Simulation summary

In2BAlSb4 (Pm)
functional: LDA
volume: 28 Å³/atom

SrTiN2 (P4/nmm)
functional: PBEsol+SOC
remark: doubtful: it includes the strain energy of another functional's geometry
formation energy: -1.5 eV/atom

BeZn3S4 (I-42m)
functional: HSE06
calculated band gap: 4.0 eV

SrIr2P2 (P3_221)
functional: r2SCAN
lattice constant a: 6.730 Å
lattice constant c: 7.109 Å
density: 9.541 g/cm³
mean distance to the nearest neighbour: 2.445 Å